Calculated properties

At the LAK level, trigonal hafnium iron tin carbide (Hf$_3$Fe$_6$Sn$_2$C) (P$\bar{3}$m1, No. 164) shows a formation energy from the elements of 0.68 eV per atom. At the DFT (r2SCAN) level, a sheet of Ga2SbPSe6 (remark: doubtful) shows an IP of 5.42 eV. According to DFT-PBEsol, cubic spinel Ga$_2$ZnO$_4$ (ε_[111] = +2.4%, uniaxial) has a unit-cell parameter a of 8.387 Å, a mass density of 6.056 g cm⁻³, a mean distance to the closest neighbouring atom of 1.987 Å, a shortest Zn–neighbor distance in the first coordination shell of 1.978 Å, a distance from zinc to the furthest atom in its first coordination sphere of 2.001 Å and a mean transverse strain ε$_{trans}$ of -0.579 %. Measurements on unstrained Ga2ZnO4 (H1_1 (spinel type), Fd-3m) find a = 8.34 Å (diffraction). Measurements on unstrained Ga2ZnO4 (spinel, Fd-3m) find a density of 6.17 g/cm³ (single crystal). At the DFT (r2SCAN) level, trigonal ordered In$_{0.5}$Ga$_{0.5}$As (P3m1, No. 156) (biaxial ε$_∥$ = +0.75%, (11$\bar{2}$0) plane) shows a lowest q = 0 optical phonon frequency ν$_{opt}$ (minus sign if imaginary) of 47.84 cm-1. At the DFT-PBE level, orthorhombic ordered W$_{0.5}$Mo$_{0.5}$N (Pnnm, No. 58) shows a mean atomic volume of 10.2 Å^3/atom. At the Stillinger-Weber (force field) level, orthorhombic Cd$_3$SeTe$_2$ (Imm2, No. 44) shows a mean atomic volume of 31.8 Å^3/atom. According to DFT-PBEsol, Al3P2As (P3m1) has an electron band mass of 0.32 m₀. According to DFT-PBE, orthorhombic ordered Sc$_{0.75}$Al$_{0.25}$N (Cmmm, No. 65) (remark: doubtful: the gap is so narrow that the bands may be inverted) has an electron band mass of 0.21 m₀. At the mBJ level, Cu2InAlO4 (C2/m) shows an electron band mass of 0.59 m₀. According to PBE+D3(BJ), epsilon-InSe has an arithmetic mean of the Voigt and Reuss shear moduli of 14.48 GPa, a VRH-averaged elastic modulus E of 36.79 GPa, a c$_{11}$ of 61.99 GPa, a c$_{12}$ of 22.68 GPa and a c$_{13}$ of 13.20 GPa. At the DFT-PBEsol level, delafossite CoPtO$_2$ shows a mean atomic volume of 10.1 Å^3/atom. At the DFT (LDA) level, trigonal Hg$_3$S$_2$Te (P3m1, No. 156) (remark: doubtful) shows a c$_{44}$ of 11.67 GPa, a polycrystalline Poisson's ratio ν (Hill average) of 0.409, an isotropic aggregate V$_P$ of 3.007 km s⁻¹, a transverse elastic wave velocity in the polycrystal of 1.180 km s⁻¹ and a Debye temperature from elastic constants of 131.8 K. At the DFT-PBEsol level, rhombohedral PbSiAs$_2$ (R3m, No. 160) shows a mean atomic volume of 26.6 Å^3/atom. According to DFT (LDA), trigonal ordered Hf$_{0.5}$Zr$_{0.5}$N (P3m1, No. 156) (remark: doubtful: the k-mesh, or the interpolation on it, may be too coarse) has a density of states within about 0.4 eV of the Fermi energy of 0.265 states/eV per atom. According to DFT (r2SCAN), half-Heusler BiPtY (ε_[001] = +1.6%, uniaxial) has a mean atomic volume of 25.2 Å^3/atom. According to rev-vdW-DF2, TiMo3S8 (P-6m2) has a formation energy from the elements of -1.12 eV per atom.